Calculated properties

rev-vdW-DF2 run on (101) surface of α-cristobalite SiO2 with 4.9 Q³ silanols/nm², band of the Si-O stretch of OH bonded to Si (mixed with the bend of OH bonded to Si; motion of the slab's own bonds; 6 modes per cell) at the reacting site before the step Mo(CO)6 → Mo(CO)5* + CO, 1.6 nm² per periodic cell (remark: not checked against measurements) finished: per-cell infrared absorption intensity for light polarized normal to the surface = 400 km/mol
DFT-PBEsol run on H/Si(111) at 1 ML coverage (one H atop each surface Si), band of the N-C stretch of CH2 bonded to C and N (mixed with the N-C stretch of CH3 bonded to N; 3 modes per cell) at the reacting site after the step Si-H* + Hf(NEtMe)4 → Si-Hf(NEtMe)3* + HNEtMe, 1.2 nm² per periodic cell (remark: not checked against measurements; the product may have lower forms; rough, from few k-points) finished: sum of the two in-plane components of the infrared intensity per cell = 86 km/mol
r2SCAN+rVV10 run on a-InGaZnO4 surface at a coverage of 6.9 OH/nm², band of the O-H stretch of hydrogen-bonded OH bonded to Ga and In (one mode per cell) at the reacting site after the step O-H* + TiCl4 → O-TiCl3* + HCl, 1.2 nm² per periodic cell (remark: not checked against measurements; one small patch, and a learned potential made the glass; the product may have lower forms) finished: per-cell infrared absorption intensity for light polarized normal to the surface = 38 km/mol